Calculated properties

When substitutional Sn on the Mo site in freestanding 2H-MoTe2 monolayer is calculated with r2SCAN+rVV10 (remark: a lower bound, as the guest's own compounds aren't counted; not checked against measurements), the E_form (neutral, Mo-rich, α-Sn reservoir) is 3.09 eV and the E_form (neutral, Te-rich, α-Sn reservoir) is 2.43 eV.
When in-layer W_int in 2H-WSe2 (free-standing monolayer, ε_xx = ε_yy = +2%) is calculated with rev-vdW-DF2 (remark: the same atoms are lower as another defect; not checked against measurements), the ΔH_f(q = 0) vs bcc W is 4.37 eV, the formation energy in charge state 0 with the chemical potentials at the W-rich limit is 4.37 eV and the formation energy in charge state 0 with the chemical potentials at the Se-rich limit is 5.82 eV.
We ran r2SCAN+rVV10 on substitutional Ag on the S site in freestanding 2H-MoS2 monolayer (remark: not checked against measurements) and found that its formation energy when neutral (from fcc Ag and α-S) is 3.47 eV.
When Sb-for-In substitution in a freestanding monolayer of InSe is calculated with rev-vdW-DF2 (remark: its spin or shape changed in this method; not checked against measurements), the E_form of the neutral defect relative to elemental solid Sb and solid In is 1.73 eV.
When Pd on Se's site in free-standing monolayer 2H-MoSe2 is calculated with HSE (remark: a hybrid suits the metal reservoir poorly; a lower bound, as the guest's own compounds aren't counted; not checked against measurements), the ΔE_f, neutral charge state, Mo-rich, Pd supplied by fcc Pd is 1.13 eV and the ΔE_f, neutral charge state, Se-rich, Pd supplied by fcc Pd is 2.29 eV.
When Cl on S's site beside Cl on S's site in the same plane in free-standing monolayer 2H-WS2 is calculated with rev-vdW-DF2 (remark: not checked against measurements), the formation energy of the neutral defect, referenced to Cl2 gas and α-S is 2.64 eV.
We ran r2SCAN+rVV10 on single N adatom on a freestanding 1T-SnS2 monolayer (remark: the same atoms are lower as another defect; not checked against measurements) and found that its neutral-state formation energy with gaseous N2 as the reference phase is 2.69 eV.
When P on S's site in free-standing monolayer GaS is calculated with rev-vdW-DF2 (remark: a lower bound, as the guest's own compounds aren't counted; not checked against measurements), the formation energy of the defect in its neutral state, Ga-rich, with P from black P is 0.70 eV and the formation energy of the defect in its neutral state, S-rich, with P from black P is 1.98 eV.
We ran HSE on free-standing phosphorene monolayer with O at one P site (remark: not checked against measurements) and found that its formation energy when neutral (from O2 gas and black P) is -0.58 eV and its formation energy when neutral (with P from the monolayer itself and the rest from the elements) is -0.57 eV.